Computed values

Ti2PtPd in Cmmm was studied in HSEsol, where its N(E) within ~0.4 eV of EF equals 0.802 states/eV per atom. Within PBEsol, the neutral Mg_Ag defect in BaMgAgGa in R3m (periodic cell with 32 atoms) is found to have a N(E) within ~0.4 eV of EF of 0.662 states/eV per atom.